1. densified amorphous SiO2, one Cl2 molecule, at one cell's lowest site, centred 2.53 Å from the nearest atom of the undisturbed glass, closest contact Cl to O 2.89 Å: PBE0-D3(BJ) on r2SCAN+rVV10 geometries (remark: not checked against measurements; the glass is a bond-switching model; for the intact gas, which may also react with the glass) solution energy (from the free gas, negative if bound) -0.16 eV
2. c-CH2CH2CH2CHCH/W(110): rev-vdW-DF2 (remark: this method missed its lab check on binding energies) harmonic free energy of adsorption at 10 Pa (200 °C) -0.65 eV, harmonic free energy of adsorption at 10 Pa (300 °C) -0.36 eV, harmonic free energy of adsorption at 10 Pa (400 °C) -0.09 eV